Formula  Symmetry  Case  Method  Remark  Result
HfNbS₃Te  P3m1  at 0.5 GPa  DFT (LDA)  -  electronic density of states near the Fermi level (within about 0.2 eV) 0.570 states/eV per atom
MoVTa₂C₂  P3m1  -  DFT (r2SCAN)  -  electronic density of states near the Fermi level (within about 0.2 eV) 0.417 states/eV per atom
AlIn₂NAs₂  Imm2  +1.2% shear strain between [001] and [010]  DFT (LDA)  -  electronic density of states near the Fermi level (within about 0.2 eV) 0.095 states/eV per atom; energy difference ΔE with respect to the unstrained lattice 0.389 meV/atom; shear stress component 0.491 GPa
CoNiC₂O₆  R3̄  -  DFT (PBEsol)  -  electronic density of states near the Fermi level (within about 0.2 eV) 0.424 states/eV per atom; spin polarization near the Fermi level -98.99 %; maximum site-projected spin moment 2.521 μ_B
ZrNbN2  P4/mmm  -  DFT (PBEsol)  -  electronic density of states near the Fermi level (within about 0.2 eV) 0.435 states/eV per atom; Hill shear modulus 159.5 GPa; E_Hill 406.2 GPa; elastic constant C11 499.4 GPa; elastic constant C12 277.4 GPa; elastic constant C13 120.6 GPa
NbZrPb₂O₆  P4/mmm  -  DFT (PBEsol)  -  electronic density of states near the Fermi level (within about 0.2 eV) 0.357 states/eV per atom
PbSi  F4̄3m  -  DFT (PBE)  doubtful  electronic density of states near the Fermi level (within about 0.2 eV) 0.117 states/eV per atom
GaNb₃  Pm3̄n  on the lattice of V3Ga  DFT (PBEsol)  -  electronic density of states near the Fermi level (within about 0.2 eV) 0.952 states/eV per atom